Ba2SeS6 (P-1)
functional: r2SCAN+rVV10 shifted to the HSE06 gap
refractive index at long wavelengths: 2.38
electronic permittivity: 5.68
refractive index at 589 nm: 2.73
birefringence at long wavelengths: 0.471
birefringence at 589 nm: 0.600
onset of direct absorption at 1 per μm: 2.12 eV

MoOF (P3m1)
functional: r2SCAN+U+rVV10
bulk over shear modulus: 1.57
longitudinal sound speed: 4.81 km/s
transverse sound speed: 2.82 km/s
mean sound speed: 3.13 km/s
Debye temperature: 399 K
minimum lattice thermal conductivity: 1.1 W/(m K)

C11H11BF2O3S (P-1, No. 2)
functional: r2SCAN+rVV10
energy above hull: 169 meV/atom
cohesive energy: 5.04 eV/atom
density: 1.61 g/cm³

C7H11N3O4 (P21, No. 4)
functional: r2SCAN+rVV10 shifted to the HSE06 gap
onset of direct absorption at 1 per μm: 5.54 eV
theoretical onset above band gap: 0.03 eV
onset of direct absorption at 10 per μm: 6.75 eV
direct absorption at 589 nm: 0.00 per μm
efficiency of an ideal solar cell 0.5 μm thick by direct absorption: 0.0 %

Ge2Ir7La3 (R-3m, No. 166)
functional: DFT-r2SCAN
electrons per atom (filled shells, Ge 4s): 1.3
band centre from the Fermi level (filled shells, Ge 4s): -9.94 eV
electrons per atom (filled shells, Ge 4p): 2.7
band centre from the Fermi level (filled shells, Ge 4p): -4.75 eV

Br4Cl2Tl2Zr (C2/m, No. 12)
functional: r2SCAN+rVV10
field gradient Vzz (Br): 7.85 ×10²¹ V/m²
field gradient's asymmetry (Br): 0.64
quadrupole coupling size (Br): 58.6 MHz
highest NQR line (Br): 31.3 MHz
field gradient Vzz (Cl): 3.21 ×10²¹ V/m²
field gradient's asymmetry (Cl): 0.06

Br6CeNa3 (R3, No. 146)
functional: r2SCAN+U
electron density of states mass: 35 m_e
effective density of conduction states at 300 K: 5.1e+21 per cm³
distance to the next conduction band of its spin: 0.00 eV
distance to the conduction bottom of the other spin: 0.85 eV
hole density of states mass: 24 m_e
effective density of valence states at 300 K: 3e+21 per cm³

RbSe5Tl (Cm, No. 8)
functional: r2SCAN+rVV10
band centre from the valence band top (filled shells, Se 4p): -2.94 eV

CuMgInTe3 (Cm)
functional: r2SCAN+rVV10
bulk over shear modulus: 2.64
longitudinal sound speed: 3.66 km/s
transverse sound speed: 1.83 km/s
mean sound speed: 2.06 km/s
Debye temperature: 195 K
minimum lattice thermal conductivity: 0.41 W/(m K)

Ga3IrRh2Ti3 (P-62m, No. 189)
functional: DFT-r2SCAN
volume: 15 Å³/atom

Tl2AgNp2Se6 (P-1)
functional: r2SCAN+rVV10
net magnetic moment: 0.0 μB/atom

C9H16B9NO (P-1, No. 2)
functional: r2SCAN+rVV10
mean Bader charge (C): -0.14 e
mean Bader charge (H): -0.24 e
mean Bader charge (B): 0.88 e
mean Bader charge (O): -1.33 e
mean Bader charge (N): -1.53 e

Nb2Ni2Rh (P4/mbm, No. 127)
functional: DFT-r2SCAN
mean Bader basin volume (Nb): 13.0 Å³
mean Bader basin volume (Ni): 13.2 Å³
mean Bader basin volume (Rh): 18.3 Å³

Hf2RhTa2 (I4/mmm, No. 139)
functional: DFT-r2SCAN
unscreened plasma energy of free electrons: 4.80 eV
least unscreened plasma energy over polarisations: 2.93 eV
lowest plasmon: 20.11 eV
plasmonic quality −ε1/ε2 at 633 nm: 0.12
sunlight absorbed by an opaque piece: 37 %
daylight through a 10 nm film: 24 %

Cl6KLi2Sb (R-3, No. 148)
functional: r2SCAN+rVV10
distance to the next valence band: 1.29 eV

BaTe5U2 (I4/mcm, No. 140)
functional: r2SCAN+rVV10
band centre from the valence band top (filled shells, Te 5s): -10.79 eV
electrons per atom (filled shells, Te 5p): 4.4
band centre from the valence band top (filled shells, Te 5p): -2.43 eV